Calculated properties

Q: What does PBEsol give for Hf2Te in C2/m?
A: The average DOS within approximately ±0.4 eV of the Fermi level is 0.741 states/eV per atom.

Q: What does PBEsol give for Ba3Ta2CrO9 in P-3m1 (-2% uniaxial strain along [0001])?
A: The average DOS within approximately ±0.4 eV of the Fermi level is 0.131 states/eV per atom, the spin polarization near the Fermi level is -78.69 %, the maximum local spin moment is 2.039 μB, the E(ε) − E(0) is 4.195 meV per atom and the σ_uniaxial (tensile > 0) is -5.242 GPa.

Task: estimate the r2SCAN result for Zr2Fe8SiGe3 in Amm2 (no spin).
Answer: average DOS within approximately ±0.4 eV of the Fermi level 1.168 states/eV per atom and relative energy vs. the run started from ferromagnetic order 498.1 meV per Fe atom

Task: estimate the HSE06 result for In3Ga3N3PAs2 in P1.
Answer: average DOS within approximately ±0.4 eV of the Fermi level 0.099 states/eV per atom

Task: estimate the PBEsol+SOC result for Zr2Ta2FeCo in P4212.
Answer: average DOS within approximately ±0.4 eV of the Fermi level 1.168 states/eV per atom

Task: estimate the r2SCAN+rVV10 result for MnFe3Ni12 in P4/mmm.
Answer: average DOS within approximately ±0.4 eV of the Fermi level 0.541 states/eV per atom, spin polarization near the Fermi level -46.09 % and maximum local spin moment 3.635 μB

Q: What does r2SCAN-L give for Fe2Pd6Au in Fmmm (spins alternating (010) planes)?
A: The average DOS within approximately ±0.4 eV of the Fermi level is 0.788 states/eV per atom and the maximum local spin moment is 3.180 μB.

Q: What does r2SCAN give for MnFe3N4 in Pc?
A: The average DOS within approximately ±0.4 eV of the Fermi level is 0.686 states/eV per atom.

Q: What does PBEsol give for La4AgZn2Al in C2?
A: The average DOS within approximately ±0.4 eV of the Fermi level is 0.925 states/eV per atom and the energy per atom referenced to the R-3m atomic arrangement is 0.153 meV per atom.

Q: What does r2SCAN+rVV10 give for TiMo2S8 in C2/m (on the lattice of ZrMo2S8)?
A: The average DOS within approximately ±0.4 eV of the Fermi level is 0.249 states/eV per atom.

Task: estimate the HSE06 result for Li7Mn5O12 in P2/m (-1% biaxial strain in the (100) plane).
Answer: average DOS within approximately ±0.4 eV of the Fermi level 0.075 states/eV per atom, spin polarization near the Fermi level -100 % and maximum local spin moment 2.261 μB

Task: estimate the r2SCAN result for Mn2Cu9Sb in P4/mmm (at 3 GPa).
Answer: average DOS within approximately ±0.4 eV of the Fermi level 0.340 states/eV per atom, spin polarization near the Fermi level -27.43 % and maximum local spin moment 3.948 μB